Simulation summary

PBEsol+SOC predicts that VRh2Pt (P4/mmm) (remark: doubtful: the average over energy may be far from the value at the Fermi level itself, and can even change the other way) has a density of states within about 0.2 eV of the Fermi level of 1.059 states/eV per atom.
r2SCAN gives Ta3Pd (Cmmm) a density of states within about 0.2 eV of the Fermi level of 0.931 states/eV per atom, a mean Fermi velocity of 4.154 10⁵ m/s, a Drude plasma energy (mean over directions) of 5.779 eV and a resistivity times mean free path, ρλ (mean over directions) of 7.856 10⁻¹⁶ Ω m².
HSE06 predicts that ZrPdNiGe (F-43m) has a density of states within about 0.2 eV of the Fermi level of 0.316 states/eV per atom and a mean Fermi velocity of 5.662 10⁵ m/s.
vdW-DF3-opt2 predicts that Sc3ZrCu2 (P4/mmm) (+2.4% biaxial strain in the (001) plane) has a density of states within about 0.2 eV of the Fermi level of 0.910 states/eV per atom and a mean in-plane stress, positive in tension of 3.167 GPa.
rSCAN predicts that Hf2VIn (P4/mmm) has a density of states within about 0.2 eV of the Fermi level of 0.971 states/eV per atom and a mean Fermi velocity of 3.024 10⁵ m/s.
PBEsol gives MgLa2Y (P4/mmm) a density of states within about 0.2 eV of the Fermi level of 1.203 states/eV per atom and a mean Fermi velocity of 2.912 10⁵ m/s.
HISS+SOC gives SrPtAuZn (R3m) (on the lattice of SrPtCuZn) a density of states within about 0.2 eV of the Fermi level of 0.281 states/eV per atom.
PBEsol predicts that Li2AuCuTe2 (P-6m2) has a density of states within about 0.2 eV of the Fermi level of 0.027 states/eV per atom, a shear modulus (Hill average) of 7.85 GPa, a Young's modulus (Hill average) of 22.22 GPa, an elastic constant C11 of 109.7 GPa, an elastic constant C12 of 95.03 GPa and an elastic constant C13 of 17.60 GPa.
r2SCAN-L predicts that Ba2ScO3 (Immm) has a density of states within about 0.2 eV of the Fermi level of 0.127 states/eV per atom.
HSE06 gives HfTa3CN3 (Pm-3m) (lattice fixed to that of HfZr3CN3) a density of states within about 0.2 eV of the Fermi level of 0.364 states/eV per atom.
LDA (VWN) predicts that Hf2NiGa3 (R-3m) has a density of states within about 0.2 eV of the Fermi level of 0.793 states/eV per atom.
WC predicts that TaTiMo2 (C2/m) has a density of states within about 0.2 eV of the Fermi level of 1.115 states/eV per atom and a mean Fermi velocity of 4.502 10⁵ m/s.
HISS predicts that V4ZnCuC2 (P-6m2) has a density of states within about 0.2 eV of the Fermi level of 0.576 states/eV per atom.
HSE12s predicts that IrPtNi2Ge2 (P4mm) has a density of states within about 0.2 eV of the Fermi level of 0.353 states/eV per atom.
PBEsol gives ZrTiSi (P4/nmm) a density of states within about 0.2 eV of the Fermi level of 0.849 states/eV per atom, a shear modulus (Hill average) of 67.50 GPa, a Young's modulus (Hill average) of 174.8 GPa, an elastic constant C11 of 184.5 GPa, an elastic constant C12 of 137.0 GPa and an elastic constant C13 of 85.48 GPa.
LDA predicts that LaAg2Ga2 (I4/mmm) has a density of states within about 0.2 eV of the Fermi level of 0.546 states/eV per atom.
r2SCAN+SOC gives WRuAl2 (Amm2) a density of states within about 0.2 eV of the Fermi level of 0.671 states/eV per atom.
vdW-DF predicts that AuCu2In (P4/mmm) (lattice fixed to that of AuAg2In) has a density of states within about 0.2 eV of the Fermi level of 0.317 states/eV per atom and a mean Fermi velocity of 10.88 10⁵ m/s.
vdW-DF2 predicts that CoNiGeSi3 (R3m) (uniaxial [0001] strain of +0.8%) has a density of states within about 0.2 eV of the Fermi level of 0.289 states/eV per atom, an energy relative to the unstrained cell of 0.310 meV/atom and a uniaxial stress, positive in tension of 0.762 GPa.
MS0 gives CaSn2 (Cmcm) (remark: doubtful) a density of states within about 0.2 eV of the Fermi level of 0.591 states/eV per atom.
PBEsol predicts that Pt7Ni2 (P-31m) has a density of states within about 0.2 eV of the Fermi level of 1.586 states/eV per atom, a spin polarisation near the Fermi level of -40.17 % and a largest spin moment on one atom of 0.873 μB.
PBEsol+SOC gives MgZr3N (Pm-3m) a density of states within about 0.2 eV of the Fermi level of 0.492 states/eV per atom.
r2SCAN predicts that TiPtPd2 (P4/mmm) has a density of states within about 0.2 eV of the Fermi level of 0.357 states/eV per atom, a mean Fermi velocity of 2.650 10⁵ m/s, a Drude plasma energy (mean over directions) of 2.678 eV, a Drude plasma energy (in the basal plane) of 2.741 eV, a Drude plasma energy (along c) of 2.546 eV and a resistivity times mean free path, ρλ (mean over directions) of 36.11 10⁻¹⁶ Ω m².
BLYP predicts that ScRuNiIn (F-43m) has a density of states within about 0.2 eV of the Fermi level of 0.415 states/eV per atom and a mean Fermi velocity of 3.456 10⁵ m/s.
PBEsol gives CoPt5Fe2 (I4/mmm) a density of states within about 0.2 eV of the Fermi level of 0.815 states/eV per atom, a spin polarisation near the Fermi level of -38.67 %, a shear modulus (Hill average) of 111.5 GPa, a Young's modulus (Hill average) of 291.1 GPa, an elastic constant C11 of 438.1 GPa and an elastic constant C12 of 127.2 GPa.
r2SCAN+SOC predicts that tetragonal perovskite SRO (I4/mcm) (uniaxial [001] strain of -1%) has a density of states within about 0.2 eV of the Fermi level of 0.251 states/eV per atom, a largest spin moment on one atom of 1.414 μB and a largest orbital moment on one atom, in size of 0.033 μB. When unstrained SrRuO3 (perovskite, Pnma) is measured, the ordered moment is 1.4 μB (for Ru, neutron diffraction).
vdW-DF-cx gives TiCu2Al3 (P4/mmm) a density of states within about 0.2 eV of the Fermi level of 0.390 states/eV per atom.
HSE06 gives SnWS4 (Cm) a density of states within about 0.2 eV of the Fermi level of 0.193 states/eV per atom.
HSE06 gives Nb2Fe3Co (R-3m) a density of states within about 0.2 eV of the Fermi level of 0.590 states/eV per atom, a spin polarisation near the Fermi level of 61.55 % and a largest spin moment on one atom of 3.199 μB.
HSE06 predicts that BaZrAs2 (P6_3/mmc) has a density of states within about 0.2 eV of the Fermi level of 0.124 states/eV per atom, a shear modulus (Hill average) of 41.02 GPa, a Young's modulus (Hill average) of 102.3 GPa, an elastic constant C11 of 106.3 GPa, an elastic constant C12 of 41.55 GPa and an elastic constant C13 of 45.81 GPa.
r2SCAN+rVV10 gives V2PtS4Se2 (P3m1) a density of states within about 0.2 eV of the Fermi level of 0.407 states/eV per atom, a spin polarisation near the Fermi level of 78.30 % and a largest spin moment on one atom of 1.325 μB.
r2SCAN-L gives ZrAgZn2 (Fm-3m) a density of states within about 0.2 eV of the Fermi level of 0.454 states/eV per atom and a mean Fermi velocity of 5.066 10⁵ m/s.